{"formula": "SiC", "sg": "P63mc", "case": "Si on C's site at the double Shockley stacking fault (6,2) on (0001), 4H polytype, Zhdanov numbers counted towards the Si face, charge 0", "xc": "HSE06 on r²SCAN geometries (VASP)", "remark": "not checked against measurements", "segregation energy (on the site nearest the fault plane, negative if bound, from the bulk's cubic site) [eV]": 0.025, "segregation energy (on the lowest site near the fault, negative if bound, from the bulk's cubic site) [eV]": 0.016}
{"formula": "ruthenium", "sg": "P63/mmc", "case": "Ru-site Cr at the energy barrier top for 1/3[-12-10] shear on (10-10)", "xc": "DFT (r2SCAN)", "remark": "not checked against measurements; the reference site may not be converged", "segregation energy (on the site nearest the fault plane, negative if bound) [eV]": -0.110, "segregation energy (on the lowest site near the fault, negative if bound) [eV]": -0.217}